Relaxed structures from a DFT study of the aqueous cleavage of the Si-Sb bond of SiF3-SbH2 (a cluster model of antimony-doped silicon) by HF2⁻; 3 further explicit waters

They can include metastable forms and fragments. Learned potentials proposed many of the starting structures.

The products' complex (5 F, 9 H, 3 O, 1 Sb and 1 Si atoms, charge -1, singlet), relaxed in B3LYP-D4 in a continuum of water:
19
pbc="F F F"
F 1.104 2.25 1.053
Si 1.595 1.254 -0.217
F 1.378 -0.112 0.804
F 1.702 2.591 -1.242
Sb -2.675 0.28 2.373
F 3.22 1.345 0.192
F 1.861 0.217 -1.518
O -1.129 -1.089 -1.702
O -0.255 1.137 -0.666
O 0.252 -2.491 0.174
H -2.64 -0.746 0.997
H -2.168 1.631 1.432
H 0.736 -1.677 0.437
H -0.658 -1.731 -1.111
H -0.769 -1.244 -2.589
H -0.58 0.281 -1.106
H -0.856 1.31 0.083
H 0.933 -3.095 -0.157
H -1.05 -0.112 2.761

An intermediate (5 F, 9 H, 3 O, 1 Sb and 1 Si atoms, charge -1, singlet), relaxed in B3LYP-D4 in a continuum of water:
19
pbc="F F F"
F -1.441 -1.498 1.11
Si -1.79 0.096 1.387
F -2.441 0.311 2.882
F -3.344 -0.132 0.727
Sb -1.285 1.889 -0.423
F 2.604 1.02 -0.975
F -0.211 0.286 2.081
O 0.834 -0.358 -2.641
O 2.065 -0.483 0.815
O 0.704 -2.3 -0.652
H -0.343 2.88 0.613
H -2.715 2.766 -0.057
H 1.317 -0.122 1.341
H 0.012 0.158 -2.595
H 1.485 0.199 -2.165
H 1.653 -1.248 0.326
H 2.379 0.399 -0.173
H -0.14 -2.183 -0.181
H 0.656 -1.68 -1.419

An intermediate (5 F, 9 H, 3 O, 1 Sb and 1 Si atoms, charge -1, singlet), relaxed in B3LYP-D4 in a continuum of water:
19
pbc="F F F"
F 2.867 -1.094 -1.56
Si 1.337 -1.438 -0.902
F 1.858 -0.862 0.654
F -0.246 -1.79 -0.19
Sb 0.413 1.059 -1.493
F 0.748 -1.981 -2.405
F 1.826 -3 -0.481
O 0.559 0.756 2.338
O -2.796 1.412 0.068
O -1.553 -0.353 1.461
H 1.689 1.976 -0.785
H 1.125 1.204 -3.056
H 0.632 1.681 2.054
H -2.104 0.328 0.922
H -1.101 -0.957 0.793
H -3.544 1.056 -0.439
H -2.095 1.586 -0.599
H -0.765 0.166 1.888
H 1.15 0.251 1.73

The reactants' complex (5 F, 9 H, 3 O, 1 Sb and 1 Si atoms, charge -1, singlet), relaxed in B3LYP-D4 in a continuum of water:
19
pbc="F F F"
F -1.652 1.417 1.594
Si -1.956 0.651 0.207
F -1.088 1.371 -0.947
F -3.418 1.296 -0.136
Sb -2.249 -1.901 0.071
F 0.278 -0.148 0.714
F 0.751 -0.78 2.951
O 1.226 -1.603 -1.327
O 1.823 1.974 0.112
O 2.277 0.782 -2.421
H -3.929 -1.738 0.403
H -1.89 -2.025 1.742
H 0.543 -0.52 2.009
H 0.866 -1.114 -0.549
H 0.444 -2.001 -1.739
H 2.603 1.931 0.685
H 1.259 1.215 0.391
H 1.921 -0.099 -2.172
H 2.189 1.294 -1.588

An intermediate (5 F, 9 H, 3 O, 1 Sb and 1 Si atoms, charge -1, singlet), relaxed in B3LYP-D4 in a continuum of water:
19
pbc="F F F"
F 0.273 1.106 -1.653
Si -0.967 0.161 -2.158
F -2.034 -0.479 -1.111
F 0.025 -1.199 -1.945
Sb -1.898 1.446 2.017
F -1.925 1.513 -2.342
F -1.088 -0.183 -3.742
O 0.013 -2.606 0.411
O 0.808 -0.613 1.828
O 2.357 0.617 0.171
H -1.22 2.555 0.876
H -1.365 2.45 3.324
H 0.492 -1.437 1.298
H 0.012 -2.223 -0.492
H 0.662 -3.327 0.386
H -0.023 0.01 1.941
H 1.455 -0.108 1.213
H 1.733 0.858 -0.541
H 2.688 1.461 0.517

An intermediate (5 F, 9 H, 3 O, 1 Sb and 1 Si atoms, charge -1, singlet), relaxed in B3LYP-D4 in a continuum of water:
19
pbc="F F F"
F 1.027 0.679 -0.214
Si -0.506 0.938 -0.97
F -2.022 1.022 -1.716
F -0.426 2.598 -0.707
Sb 0.753 1.075 -3.328
F -1.263 0.654 0.524
F 0.001 -2.515 1
O 1.358 -0.834 1.982
O -0.659 -1.071 -1.138
O -0.55 0.65 3.163
H -0.455 0.266 -4.254
H 1.628 -0.399 -3.144
H -0.267 1.522 3.48
H 0.621 -1.794 1.487
H 1.44 -0.239 1.201
H -0.431 -1.615 -0.337
H -0.118 -1.421 -1.868
H -0.883 0.803 2.254
H 0.753 -0.32 2.585
